FeMn₃Hf₂, (101̄0) surface slab, approximately 12 Å thick, indexed in the ordered unit cell, with Cr on the outermost Mn sites by PBEsol (remark: doubtful) -> electronic DOS in a window of about ±0.2 eV centered on the Fermi energy 1.031 states/eV per atom, DOS spin polarization near E_F 1.09 %, max. atomic spin moment m_s 1.733 Bohr magnetons
InAgSr₃, (001) surface slab, approximately 11 Å in thickness, {110}-oriented with respect to the parent tetragonal axes by HISS (remark: doubtful) -> electronic DOS in a window of about ±0.2 eV centered on the Fermi energy 0.716 states/eV per atom